First-principles data

Co4GeSi3 (R3) (+3.6% shear strain between [0001] and [11-20]) was studied in PET-OMat-S (machine-learned potential), where its E(ε) − E(0) equals 4.403 meV atom⁻¹ and its shearing stress equals 3.495 GPa. ordered Zr0.5Hf0.5O2 (No. 4) was studied in PW91 (remark: doubtful), where its hole effective mass mh* harmonically averaged over directions equals 2.696 m_0. hcp Re (-0.75% equibiaxial strain in (0001)) was studied in DFT-LDA, where its density of states within about 0.2 eV of the Fermi energy equals 0.745 states/eV per atom, its E(ε) − E(0) equals 4.473 meV atom⁻¹ and its avg. in-plane stress (+ = tension) equals -6.370 GPa. NZr (No. 194) (+1.5% equibiaxial strain in (10-10)) was studied in PET-OMat-S (machine-learned potential) (remark: without LO-TO splitting), where its highest-frequency Γ mode without LO–TO splitting equals 594 cm^-1. Within GGA-PBEsol, ordered K0.5Na0.5TaSe3 (No. 123) is found to have a theoretical density of 5.841 g/cm³, an avg. NN distance rNN of 2.723 Å, an a of 5.036 Å, a unit-cell edge length c of 10.06 Å and an average distance from the Se site to its 2 nearest neighbors of 2.517 Å. Within r²SCAN+rVV10, MnN2Pb2 (No. 139) (remark: doubtful) is found to have a spin polarization around the Fermi energy of 48.16 %. HfO4W (No. 65) (at the lattice parameters of WTiO4) was studied in GGA-PBEsol, where its calculated band-gap energy equals 0.00 eV. Within rVV10, GeSc2Se2Te2 (R3m) is found to have a density of states within about 0.2 eV of the Fermi energy of 0.205 states/eV per atom. CdZnF4 (Cmmm) (at 3 GPa) was studied in GGA-PBEsol, where its calculated minimum vertical band gap equals 2.878 eV. IrPdSi2 (No. 26) was studied in PET-OMat-S (machine-learned potential), where its Hill shear modulus equals 79.95 GPa, its isotropic Young's modulus in the Voigt–Reuss–Hill (VRH) scheme equals 208.5 GPa, its Poisson's ratio (Hill) equals 0.304, its longitudinal sound speed in the polycrystalline material equals 5.332 km s⁻¹, its transverse acoustic velocity vT in polycrystalline form equals 2.830 km s⁻¹ and its Debye temperature derived from elastic moduli equals 383.9 K. ordered Sn0.5Si0.5O2 (No. 18) was studied in rigid-ion Morse (force field), where its atomic volume equals 10.1 Å³ per atom. Within GFN1-xTB (tight binding), 2H-Se2W (No. 194) (+2% uniaxial deformation along [11-20]) is found to have a lowest zone-center optical phonon frequency (negative if imaginary) of 22.10 cm^-1. Within GGA-PBE, BaBiNaO6Ti (No. 216) (pressurized to 12 GPa) is found to have an atomic volume of 12.7 Å³ per atom. S2TeZn3 (No. 156) was studied in DFT-LDA, where its E_f equals -0.67 eV/atom. ordered ZnSnS1.5Se0.5 (No. 6) was studied in DFT-LDA (remark: doubtful: it includes the strain energy of another functional's geometry), where its E_f equals -0.50 eV/atom. Within RPBE, MoRu (No. 123) is found to have an atomic volume of 15.1 Å³ per atom.